DFT results

Within r2SCAN, ordered Hf0.5Zr0.5O2 (P-1, No. 2) is found to have a density ρ of 7.93 g/cc, an E_compound − E_competing phases of 1 meV per atom and a cohesive energy (E_coh) of 7.68 eV atom⁻¹.

Within r2SCAN+rVV10, SrMg2Ga2N4 (Cm, No. 8) is found to have a density ρ of 4.81 g/cc, an E_compound − E_competing phases of -31 meV per atom and a cohesive energy (E_coh) of 4.31 eV atom⁻¹. In the lab, SrMg2Ga2N4 (tetragonal, I4/m) shows a density of 4.77 g/cm³ (173 K, calculated from X-ray cell).

SnSe2 (R-3m) was studied in r2SCAN+rVV10, where its density ρ equals 5.72 g/cc, its E_compound − E_competing phases equals 6 meV per atom and its cohesive energy (E_coh) equals 3.39 eV atom⁻¹. As measured, SnSe2 (P-3m1) has a cohesive energy of 3.03 eV per atom (heats of formation). As measured, SnSe2 (trigonal, P-3m1) has a density of 6.01 g/cm³.

CrVO4 (C2/m, No. 12) was studied in r2SCAN+U, where its density ρ equals 4.05 g/cc and its E_compound − E_competing phases equals 31 meV per atom.

Within rev-vdW-DF2, Hg3BeS4 (I-42m) is found to have a density ρ of 6.81 g/cc and an E_compound − E_competing phases of 51 meV per atom.

Sr2Zn(OH)6 (P21/c) was studied in r2SCAN+rVV10, where its density ρ equals 4.06 g/cc, its E_compound − E_competing phases equals -14 meV per atom and its cohesive energy (E_coh) equals 4.25 eV atom⁻¹.

Within r2SCAN+U, Fe5(PO4)4 (P-1) is found to have a density ρ of 3.81 g/cc and an E_compound − E_competing phases of 44 meV per atom.

Within optB86b-vdW, TiTaSe (P4/nmm, No. 129) is found to have a density ρ of 9.31 g/cc, an E_compound − E_competing phases of 32 meV per atom and a total density of states (TDOS) at EF of 0.58 per eV per atom.

Within r2SCAN, La2SiP (Cmcm, No. 63) is found to have a density ρ of 5.11 g/cc, an E_compound − E_competing phases of 11 meV per atom, a cohesive energy (E_coh) of 5.28 eV atom⁻¹ and a total density of states (TDOS) at EF of 0.44 per eV per atom.

Within r2SCAN, Si2BAs (I-42d, No. 122) is found to have a density ρ of 3.63 g/cc, an E_compound − E_competing phases of 20 meV per atom and a cohesive energy (E_coh) of 4.69 eV atom⁻¹.

Within r2SCAN, Ag2CdGeO4 (I-4, No. 82) is found to have a density ρ of 6.93 g/cc, an E_compound − E_competing phases of 72 meV per atom and a cohesive energy (E_coh) of 3.77 eV atom⁻¹.

LuCu4Be (P-6m2) was studied in r2SCAN, where its density ρ equals 8.92 g/cc, its E_compound − E_competing phases equals 48 meV per atom, its cohesive energy (E_coh) equals 4.11 eV atom⁻¹ and its total density of states (TDOS) at EF equals 0.53 per eV per atom.